Within HSE06 on r²SCAN geometries, a Zn atom (with a share of the trapped electrons; neighbours O at 1.92, 2.09 and 2.11 Å; nearest metal Ga at 2.44 Å; 1.77 Å from the defect) at an O vacancy (charge 0; the missing O was bonded to 1 Ga and 2 Zn; nearest metals Ga at 1.4 Å, Zn at 1.8 Å, Zn at 1.9 Å, Ga at 2.9 Å and Ga at 3.0 Å) in melt-quenched amorphous InGaZnO$_{4}$ (quench rate 3 K/ps) (remark: such values missed their lab check; a learned potential made the glass) is found to have a ⁶⁷Zn quadrupolar coupling constant C_Q of -17.6 MHz and a quadrupole asymmetry parameter η of 0.35.
A Zn atom (bonded to 4 O; to 5 O without the defect; 3.37 Å from the defect) at an O vacancy holding two H (charge 0; as two H on metals; the missing O was bonded to 3 In and 1 Zn; nearest metals In at 2.1 Å, Zn at 2.1 Å, In at 2.2 Å, In at 2.6 Å and Zn at 2.9 Å) in amorphous In-Zn-O with In:Zn = 1:3 was studied in LAK on r²SCAN geometries (remark: such values missed their lab check; a learned potential made the glass), where its ⁶⁷Zn quadrupolar coupling constant C_Q equals 18.6 MHz.
A Zn atom (bonded to 5 O; to 4 O without the defect; 2.35 Å from the defect) at interstitial H (charge +1; as a hydroxyl; nearest metals Zn at 2.3 Å, Ga at 2.4 Å, Ga at 2.7 Å, Zn at 2.8 Å and Zn at 3.2 Å) in amorphous In-Ga-Zn oxide (In:Ga:Zn = 1:1:4) was studied in r²SCAN (remark: such values missed their lab check; a learned potential made the glass; includes a lasting rearrangement of the glass), where its ⁶⁷Zn quadrupolar coupling constant C_Q equals -9.0 MHz and its quadrupole asymmetry parameter η equals 0.30.
Within r²SCAN with semicore states, a Zn atom (bonded to 4 O at 1.93 to 2.05 Å) in amorphous 2:1:2 indium-gallium-zinc oxide (defect-free quenched configuration #1) (remark: such values missed their lab check; a learned potential made the glass) is found to have a ⁶⁷Zn quadrupolar coupling constant C_Q of -20.9 MHz.